DFT results

Pb3HgSTe3 in R3m
functional: PBE0
volume: 31 Å³ per atom

CaMgAu2Sn in F222
functional: WC
density of states within about 0.4 eV of the Fermi level: 0.490 states/eV per atom

zirconium cobalt germanide ZrCoGe2 in P4/nmm
functional: DFT-LDA
formation energy: -0.7 eV per atom

Hf4ZrRh in P4/mmm
functional: r2SCAN meta-GGA
lattice constant a: 3.228 Å
lattice constant c: 11.95 Å
density: 12.11 g/cm³
mean distance to the nearest neighbour: 2.967 Å